DFT results

formula & space group & method & average distance between As and its 2 nearest neighbours [Å] & average distance between P and its 2 nearest neighbours [Å] \\
\hline
BaSr₃Mg₂As₂P₂ & Cm & r2SCAN & 2.840 & 2.594 \\
BaSr₃Mg₂As₃P & Cm & r2SCAN & 2.773 & 2.609 \\
BaSr₃Mg₂AsP₃ & Cm & r2SCAN & 2.788 & 2.666 \\
Na₆Al₂As₃P & Cm & r2SCAN & 2.511 & 2.410 \\